Calculated properties

We ran r2SCAN+D3(BJ) on an Al5 Cu1 Ir4(110) slab [#123] (8.4 Å film) and found that its density of states within about 0.2 eV of the Fermi level is 0.379 states/eV per atom.
We ran PBEsol on the (110) surface of Sr2PdAg [P4/mmm] (10.6 Å film) (remark: doubtful) and found that its density of states within about 0.2 eV of the Fermi level is 0.539 states/eV per atom.
When a B4 Ta1 V1(11-20) slab [#191] (4.6 Å film) is calculated with optPBE-vdW, the density of states within about 0.2 eV of the Fermi level is 0.454 states/eV per atom.
We ran r2SCAN on the (11-20) surface of CoNi3Cu3 [R3m] (6.2 Å film) and found that its density of states within about 0.2 eV of the Fermi level is 0.753 states/eV per atom, its spin polarisation near the Fermi level is -60.76 % and its largest spin moment on one atom is 2.121 μB.
We ran LDA on Au3GeSb [P-1] and found that its density of states within about 0.2 eV of the Fermi level is 0.329 states/eV per atom.
When Fe1 Hf2 In1 [#123] is calculated with HSE06, the density of states within about 0.2 eV of the Fermi level is 0.490 states/eV per atom.
When an Al3 Ca3 Ir1 Si2(10-10) slab [#189] (11.8 Å film) is calculated with rVV10, the density of states within about 0.2 eV of the Fermi level is 0.612 states/eV per atom.
We ran PBEsol on Hf1 Mo1 Si1 [#189] and found that its density of states within about 0.2 eV of the Fermi level is 1.016 states/eV per atom, its shear modulus (Hill average) is 95.79 GPa, its Young's modulus (Hill average) is 247.1 GPa, its elastic constant C11 is 323.6 GPa, its elastic constant C12 is 131.7 GPa and its elastic constant C13 is 149.4 GPa.
We ran PBEsol on the (11-20) surface of MoCrC [P3m1] (7.3 Å film) and found that its density of states within about 0.2 eV of the Fermi level is 0.930 states/eV per atom.
When a Ca1 Sc4 Zn5(110) slab [#123] (4.7 Å film) is calculated with HSE06, the density of states within about 0.2 eV of the Fermi level is 0.932 states/eV per atom.
We ran LDA on a sheet of Mo2 Se1 Te3 [#6] (2 layers) and found that its density of states within about 0.2 eV of the Fermi level is 0.278 states/eV per atom.
When Al1 Au6 La2 [#164] is calculated with HSE12, the density of states within about 0.2 eV of the Fermi level is 0.337 states/eV per atom.